Formula, Space group, System, Method, Remark, Result
a Ga vacancy near the interface of Si3N4 on the polar faces of Al0.25Ga0.75N, -, "5.8 Å into the Al0.25Ga0.75N from interface 1, the metal face, (0001), of Al0.25Ga0.75N against Si3N4, at a site bonded to 4 N", HISS, one site in one model; the defect moves or rebonds away from this site; the same calculation in HSE06 missed its lab check, thermodynamic charge transition level ε(+4/+3) referenced to the Al0.25Ga0.75N valence band maximum 0.64 eV; thermodynamic charge transition level ε(+3/+2) referenced to the Al0.25Ga0.75N valence band maximum 1.51 eV; thermodynamic charge transition level ε(+2/0) referenced to the Al0.25Ga0.75N valence band maximum 1.51 eV
a free-standing (101) film of 6 cation layers cut from anatase (I41/amd) TiO2, -, "2×1 cell, bare, doped with 1 N for O and 1 F for O per 39 Å² cell, dopants in the outermost cation layer", r2SCAN on r2SCAN+rVV10 geometries, the same calculation in r2SCAN+rVV10 missed its lab check, segregation energy relative to dopants at the film center (negative when segregation is favored) -0.384 eV per N
gallium phosphide, -, "Zn_Ga–V_P pair, charge state +2", DFT (r2SCAN), -, mean QTAIM charge q(P) of 3 atoms 2.8 Å from the centre of the defect -0.81 e; mean QTAIM charge q(Ga) of 3 atoms 3.6 Å from the centre of the defect 0.74 e; mean QTAIM charge q(Ga) of 3 atoms 4.0 Å from the centre of the defect 0.81 e; mean QTAIM charge q(P) of 2 atoms 4.1 Å from the centre of the defect -0.78 e; mean QTAIM charge q(Ga) of 3 atoms 4.7 Å from the centre of the defect 0.80 e; mean QTAIM charge q(P) of 3 atoms 5.1 Å from the centre of the defect -0.79 e
monoclinic ZrO2, P21/c, "Ta on Zr's site next to interstitial H, charge -1, C1 symmetry, local vibrational mode: the 2nd highest of 3", RPBE at r2SCAN's lattice, -, vibrational frequency in the harmonic approximation 1233 cm^-1